DFT results

[r2SCAN] Sc5Ga2O2 (space group Imma), (101) surface: surface energy γ = 1.17 J m-2
[r2SCAN] Zn3BeTe4 (space group P-43m), (210) surface: surface energy γ = 0.44 J m-2
[r2SCAN+rVV10] PdPS (space group Pbcn, no. 60), (100) face: surface energy γ = 0.24 J m-2
[r2SCAN] PtTi2 (space group I4/mmm, no. 139), (110) face: surface energy γ = 2.07 J m-2
[r2SCAN] Nb3Si (space group I-4), (321) surface: surface energy γ = 2.44 J m-2
[r2SCAN+rVV10] K2MgTe2 (space group Ibam), (010) surface: surface energy γ = 0.23 J m-2
[r2SCAN+rVV10] Al3RuSc2 (space group P6_3/mmc, no. 194), (11-20) face: surface energy γ = 1.82 J m-2
[PBEsol] BiAgPd3 (space group P2_1/m, no. 11), (112) face: surface energy γ = 1.13 J m-2
[r2SCAN] Ga3ZrY (space group Cmcm, no. 63), (131) face: surface energy γ = 1.30 J m-2
[r2SCAN+rVV10] CaCs2Se2 (space group Ibam, no. 72), (110) face: surface energy γ = 0.31 J m-2
[r2SCAN] Au2Ca5 (space group C2/c, no. 15), (11-1) face: surface energy γ = 0.62 J m-2
[r2SCAN] W5N6 (space group P6_3/mcm, no. 193), (11-22) face: surface energy γ = 2.75 J m-2
[r2SCAN] Zn2Ta (space group P6_3/mmc, no. 194), (11-22) face: surface energy γ = 2.22 J m-2
[r2SCAN] HfZr2N4 (space group Cmcm), (001) surface (remark: may be polar): surface energy γ = 1.69 J m-2
[PBEsol] Ag2SiO3 (space group P2_12_12_1, no. 19), (021) face (remark: may be polar): surface energy γ = 0.75 J m-2
[r2SCAN+rVV10] ordered In0.875Ga0.125Sb (space group F-43m, no. 216), (110) face: surface energy γ = 0.56 J m-2
[r2SCAN] NiCuAl (space group Cmcm), (001) surface, no spin: surface energy γ = 2.05 J m-2
[PBEsol] AuCaP (space group P6_3/mmc, no. 194), (10-11) face: surface energy γ = 0.95 J m-2
[r2SCAN+rVV10] PtBiSe (space group P2_13, no. 198), (110) face: surface energy γ = 0.82 J m-2
[r2SCAN] InZnAgSe3 (space group C222_1, no. 20), (100) face: surface energy γ = 0.43 J m-2
[r2SCAN] PtRb2C2 (space group P-3m1, no. 164), (21-30) face: surface energy γ = 0.36 J m-2
[r2SCAN+rVV10] VCu3Se4 (space group P-43m, no. 215), (311) face (remark: may be polar): surface energy γ = 0.77 J m-2
[r2SCAN+rVV10] BiSr2RbO5 (space group P2_1/c, no. 14), (301) face: surface energy γ = 0.66 J m-2
[r2SCAN] NaAlTi3O8 (space group Cm), (001) surface: surface energy γ = 0.80 J m-2
[r2SCAN] BiNiO3 (space group P21/c), (11-3) surface: surface energy γ = 1.00 J m-2
[r2SCAN+rVV10] InAgSiSe4 (space group I-4, no. 82), (101) face: surface energy γ = 0.54 J m-2
[r2SCAN] Mg2Si5N8 (space group Cc, no. 9), (310) face: surface energy γ = 2.31 J m-2
[r2SCAN] Lu2BaO4 (space group Pnma, no. 62), (410) face: surface energy γ = 1.22 J m-2
[r2SCAN+rVV10] Ge3TeSe2 (space group P3m1, no. 156), (10-13) face: surface energy γ = 0.36 J m-2
[r2SCAN] InBiBa2S5 (space group Cmc2_1, no. 36), (110) face: surface energy γ = 0.59 J m-2
[r2SCAN+rVV10] Mn2CdCl6 (space group P-31m, no. 162), (11-23) face: surface energy γ = 0.26 J m-2
[r2SCAN+rVV10] InZn2AgTe4 (space group I-4, no. 82), (103) face: surface energy γ = 0.49 J m-2